Calculated properties

Within r2SCAN, the (11-20) surface of CaNi4In6 [P-6m2] (no spin) is found to have a surface energy of 0.97 J/m².